Within r2SCAN, antifluorite K2O is found to have a modulus of rigidity of 15 GPa and a Young's modulus of 39 GPa.
Within r2SCAN, B19 MoRh [Pmma] is found to have a modulus of rigidity of 140 GPa and a Young's modulus of 360 GPa.